Calculated properties

When an O atom (bonded to 3 In and 1 Ga; 3.90 Å from the defect) at an O vacancy holding one H (charge +1; as H on metal; the missing O was bonded to 3 In; nearest metals In at 1.9 Å, In at 2.2 Å, In at 2.3 Å, Ga at 2.9 Å and Ga at 3.5 Å) in InGaZnO₄ quenched into the amorphous state at 3 K ps⁻¹ is calculated with LAK on r2SCAN geometries (remark: such values missed their lab check; a learned potential made the glass), the ¹⁷O quadrupole coupling C_Q (eQV_zz/h) is 2.10 MHz.